DFT results

When CrF2 (monoclinic, P21/c) is measured, the density is 3.79 g/cm³.
Task: estimate the r²SCAN+U result for monoclinic CrF₂ in P2₁/c, No. 14.
Answer: density 3.36 g/cm³ and energy above competing phases 82 meV/atom

Task: estimate the QSGW with the vertex result for cubic CaH₂ in Fm3̄m, No. 225.
Answer: band gap by QSGW with the vertex 2.58 eV and least direct gap by QSGW with the vertex 5.72 eV

Task: estimate the PBE result for orthorhombic Cl₃NZr in Immm, No. 71.
Answer: net moment 0.0 μB/atom

Task: estimate the r²SCAN+rVV10 result for tetragonal Sb₂SiTe₂Zn₃ in P4̄m2, No. 115.
Answer: net moment 0.0 μB/atom

Task: estimate the PBEsol+DMFT at 600 K, paramagnetic result for 4H-BaMn₂O₆Sr.
Answer: largest instantaneous local moment along one axis by DMFT 3.14 μB, paramagnet's largest lasting local moment along one axis by DMFT 2.9 μB and gap of the paramagnet by DMFT 1.8 eV

Q: What does r²SCAN+U give for trigonal MnO₆RhSr in P312, No. 149?
A: The net moment is 0.0 μB/atom.

Task: estimate the r2SCAN result for hexagonal C₅W₃Zr₂ in P6₃/mmc, No. 194.
Answer: density 11.81 g/cm³, cohesive energy 7.74 eV/atom and states at Fermi level 0.137 per eV per atom

Task: estimate the r²SCAN+U+rVV10 result for rhombohedral AgCrF₆Pd in R3, No. 146.
Answer: net moment 0.0 μB/atom